| Crystal | System | Theory | Remark | Reaction energy of the conversion [eV] |
|---|---|---|---|---|
| (110)-oriented rutile GeO2 with a bare surface | reaction Ge* + NbF5(g) → [1 Nb in Ge's place, with 1 F adsorbed]* + GeF4(g) at a top Ge atom (originally bonded to 5 O), 1.43 nm² cell | RPBE//r2SCAN+rVV10 | not checked against measurements; sensitive to the slab's thickness | 0.08 |
| bare hexagonal La2O3(0001) | reaction La* + HfCl4(g) → [1 Hf in La's place, with 1 Cl adsorbed]* + LaCl3(g) at a top La atom (originally bonded to 6 O), 1.20 nm² cell | HSE06-D3(BJ)//r2SCAN+rVV10 | not checked against measurements | -0.71 |